Calculated properties

Q: What does DFT-r2SCAN give for tetragonal Ir3Ti2Mg [P4/mmm]?
A: The product of resistivity and electron mean free path along the c direction is 6.199 10⁻¹⁶ Ω m².

Q: What does r²SCAN+D3(BJ) give for monoclinic Bi4SOSe2Cl4 [Cm] (+4.5% axial strain along [001] at fixed cross-section)?
A: The average nearest-neighbor distance is 2.595 Å, the minimum distance from Bi to its nearest neighbors is 2.172 Å and the maximum first-shell Bi–neighbour separation r_max is 3.226 Å.

Task: estimate the WC result for tetragonal ZnMgO2 [I41/amd] ((001) in-plane biaxial strain of -2.25%).
Answer: mean atomic volume 9.4 Å³/atom

Q: What does DFT-r2SCAN give for orthorhombic AuCs2I [Cmcm]?
A: The hole effective mass mh* harmonically averaged over directions is 0.735 m₀.